compound; system; method; remark; result
ferroelectric Pca2_1 Hf₀.₅Zr₀.₅O₂(001) film sandwiched between W(110) electrodes under short-circuit conditions; 8 cation planes thick, ordered alloy, bcc W strained to the oxide's in-plane lattice, abrupt single-domain model, P relative to fluorite (cubic), polarization up, one extra O atom between cation planes 3 and 4 from the bottom, 79 Å² per O, neutral, plane index counted from the interface the polarization points away from; r2SCAN+rVV10; not checked against measurements; "plane-resolved DOS at E = EF in cation plane no. 7 0.0085 per eV per cation; plane-resolved DOS at E = EF in cation plane no. 8 0.22 per eV per cation"
ferroelectric Pca2_1 Hf₀.₅Zr₀.₅O₂(001) film sandwiched between Mo(110) electrodes under short-circuit conditions; 8 cation planes thick, ordered alloy, bcc Mo strained to fit the film, abrupt single-domain model, polarization counted from cubic fluorite, polarized from bottom to top, with one added H atom in the bottom electrode, one per 79 Å², neutral cell, planes counted from the interface that the polarization points away from; r2SCAN+rVV10; not checked against measurements; "plane-resolved DOS at E = EF in cation plane no. 7 0.0078 per eV per cation; plane-resolved DOS at E = EF in cation plane no. 8 0.15 per eV per cation"
wurtzite ZnO(0001) thin film sandwiched between RhAl(110) electrodes under short-circuit conditions; CsCl-structure RhAl strained onto a film of 8 cation planes, atomically abrupt contacts, single-domain state, plane numbering follows the polarization direction; r2SCAN+rVV10; "not checked against measurements; the electrode is strained by up to 6.0%"; "plane-resolved DOS at E = EF in cation plane no. 7 0.0068 per eV per cation; plane-resolved DOS at E = EF in cation plane no. 8 0.050 per eV per cation"
a shorted capacitor of tetragonal (P4mm) KNbO3 (001) between Ag(001) electrodes; 17 cation planes thick, ending in NbO2, fcc Ag strained to fit the film, started as one domain, polarity named as it started, planes counted from the interface that the polarization points away from; r2SCAN+rVV10; "not checked against measurements; the film split into two opposed domains, so its polarization and field are only means"; "plane-resolved DOS at E = EF in cation plane no. 7 0.55 per eV per cation; plane-resolved DOS at E = EF in cation plane no. 8 0.0091 per eV per cation; plane-resolved DOS at E = EF in cation plane no. 9 0.88 per eV per cation; plane-resolved DOS at E = EF in cation plane no. 10 0.013 per eV per cation; plane-resolved DOS at E = EF in cation plane no. 11 0.99 per eV per cation; plane-resolved DOS at E = EF in cation plane no. 12 0.011 per eV per cation"